| formula | case | theory | shortest bond from adsorbate C to surface Rh [Å] | shortest bond from adsorbate O to surface Rh [Å] | longest C-C bond length within the adsorbate [Å] | longest Rh-O bond length within the adsorbate [Å] | longest C-O bond length within the adsorbate [Å] |
|---|---|---|---|---|---|---|---|
| Rh(acac)3 adsorbed on Rh(211) precovered with 1.1 acac per nm² | 1.78 nm² cell, acac: acetylacetonate | rev-vdW-DF2 | 2.14 | 2.10 | 1.51 | 2.03 | 1.38 |